1. bare m-HfO2(-111) surface, S atom (bonded to H and C, and to Hf of the surface; donating an H bond to O) of intact adsorbed BuSH, θ = 0.76 nm⁻²: HSE06 ΔSCF on r2SCAN+rVV10 geometries (remark: not checked against measurements) core-level S 2p3/2 binding-energy shift (relative to S bonded to H and C in gaseous BuSH) -0.59 eV
2. Si(100)-(2×1):H,OH with one of each on every dimer and all OH along the same edge of the row, S atom (in O2S; bonded to 2 O) of reacted SO2 (inserted into a surface Si-Si bond), θ = 0.85 nm⁻²: PBEsol ΔSCF on r2SCAN+rVV10 geometries (remark: not checked against measurements; the surface is metastable, as it has a lower form; other products may be lower; less sure, as electrons probably drifted into a level that the hole pulls down) core-level S 2p3/2 binding-energy shift (relative to S bonded to 2 O in gaseous SO2) -5.32 eV
3. Ir(111) with a quarter monolayer of O adsorbed at fcc hollows in a (2×2) pattern, S atom (in OS; bonded to O, and to O and Ir of the surface) of reacted SOCl2 (split into ClOS (on Ir and O) and Cl (on Ir)), θ = 0.98 nm⁻²: PBEsol ΔSCF on r2SCAN+rVV10 geometries (remark: not checked against measurements; other products may be lower) core-level S 2p3/2 binding-energy shift (relative to S bonded to O and 2 Cl in gaseous SOCl2, after adding the adsorbate-free surface's work function) -3.14 eV
4. Al2O3 (amorphous, bare surface), S atom (bonded to H and C, and to Al of the surface) of intact adsorbed EtSH, θ = 0.90 nm⁻²: r2SCAN ΔSCF on r2SCAN+rVV10 geometries (remark: not checked against measurements; one small patch, and a learned potential made the glass; at best metastable, as a reacted form is lower) core-level S 2p3/2 binding-energy shift (relative to S bonded to H and C in gaseous EtSH) 1.19 eV, initial-state part of the S 2p3/2 shift (relative to S bonded to H and C in gaseous EtSH) 2.25 eV, final-state (screening) part of the S 2p3/2 shift (relative to S bonded to H and C in gaseous EtSH) -1.06 eV
5. gaseous methanesulfonic acid (MeSO3H), S atom (bonded to 3 O and C), free gas-phase molecule: CCSD(T) with a fixed core hole on r2SCAN+rVV10 geometries core-level S 2p3/2 binding-energy shift (relative to S bonded to 2 H in gaseous H2S) 4.81 eV
6. (101) surface of α-cristobalite SiO2 with a single-silanol density of 4.9 nm⁻², S atom (in HMnS; bonded to H and Mn; accepting an H bond from O) of the adsorbed product of the step O-Mn(EtCp)* + H2S → O-Mn(SH)* + EtCpH (earlier: Mn(EtCp)2 binds at O-H and loses EtCp as EtCpH), θ = 0.61 nm⁻²: PBEsol ΔSCF on r2SCAN+rVV10 geometries (remark: not checked against measurements; the product may have lower forms) core-level S 2p3/2 binding-energy shift (relative to S bonded to 2 H in gaseous H2S) -2.75 eV